Simulation summary

According to TASK, W_Ga + H near the interface of amorphous Al<sub>2</sub>O<sub>3</sub> on amorphous InGaZnO<sub>4</sub> (at a depth of 0.5 Å in amorphous InGaZnO<sub>4</sub> from interface 1) (remark: one site in one model; a metastable level in HSE06; the glass itself may hold the carrier; the passivant doesn't stay bonded at the defect; includes a wider rearrangement of the stack; the same calculation in HSE06 missed its lab check) has a (+3/+2) charge transition level above the a-InGaZnO<sub>4</sub> VBM of 0.60 eV.
At the HISS level, interstitial O near the a-SiO<sub>2</sub>/a-InGaZnO<sub>4</sub> interface (within amorphous InGaZnO<sub>4</sub> at 6.2 Å from interface 2, bonding changes from 1 In + 1 O + 1 Zn at charge +2 to 2 Ga + 1 In + 1 Zn at charge -2) (remark: one site in one model; includes a wider rearrangement of the stack; the defect moves or rebonds away from this site; not converged with the cell's size; its depth differs with its charge; the same calculation in HSE06 missed its lab check) shows a (0/-2) charge transition level above the a-InGaZnO<sub>4</sub> VBM of 2.44 eV.
At the HSE06 hybrid DFT level, Si-on-Hf substitutional defect near the amorphous HfO<sub>2</sub>/amorphous InGaZnO<sub>4</sub> heterointerface (d = 2.5 Å from interface 2 into a-HfO<sub>2</sub>, local coordination 6 × O) (remark: one site in one model; a metastable level; the glass itself may hold the carrier; includes a wider rearrangement of the stack; this method missed its lab check) shows a (+2/+1) charge transition level above the a-InGaZnO<sub>4</sub> VBM of 2.01 eV, an E<sub>c</sub> − E(+2/+1), amorphous InGaZnO<sub>4</sub> of 0.62 eV, a (+2/+1) charge transition level above the a-HfO<sub>2</sub> VBM of 1.54 eV, an E<sub>c</sub> − E(+2/+1), amorphous HfO<sub>2</sub> of 4.01 eV, a (+1/0) charge transition level above the a-InGaZnO<sub>4</sub> VBM of 0.89 eV and an E<sub>c</sub> − E(+1/0), amorphous InGaZnO<sub>4</sub> of 1.73 eV.